Computed values

Calculations on a C atom (in CH3; bonded to 3 H, and to Si of the surface) of reacted AlMe3 (split into C2H6Al (on O) and CH3 (on Si)) on SiO2 (amorphous, dried, strained and exposed Si, free OH: 1.4/nm²) (adsorbed at an areal density of 0.69/nm²) with r²SCAN ΔSCF on r²SCAN+rVV10 geometries (remark: not checked against measurements; one small patch, and a learned potential made the glass; the surface is metastable, as it has a lower form; other products may be lower) yield a C 1s core-level shift with respect to C bound to 3 H and Al in gaseous TMA of 0.98 eV, a C 1s BE shift (initial-state only, vs. C bound to 3 H and Al in Me3Al gas) of 1.62 eV and a final-state (screening) part of the C 1s shift (relative to C bonded to 3 H and Al in gaseous AlMe3) of -0.64 eV.
Calculations on a C atom (in C2H6N; bonded to 3 H and N; one of 2 alike) of reacted Ta(NMe2)5 (split into C8H24N4Ta (on Al and O) and C2H6N (on Al)) on Al2O3(0001) (α phase, clean surface) (adsorbed at an areal density of 0.73/nm²) with HSE06 ΔSCF on r²SCAN+rVV10 geometries (remark: not checked against measurements; other products may be lower) yield a core-level C 1s binding-energy shift (relative to C bonded to 3 H and N in gaseous Ta(NMe2)5) of -0.60 eV.
With RPBE ΔSCF on r²SCAN+rVV10 geometries, we obtain for a C atom (in C4H9S; bonded to 2 H and 2 C; one of 2 alike) of reacted BuSH (split into C4H9S (on Ru) and H (on Ru)) on pristine Ru(0001) (adsorbed at an areal density of 0.99/nm²) (remark: not checked against measurements; other products may be lower) a core-level C 1s binding-energy shift (relative to C bonded to 2 H and 2 C in gaseous BuSH, 1.52 and 1.53 Å from its heavy neighbours, after adding the adsorbate-free surface's work function) of -1.28 eV.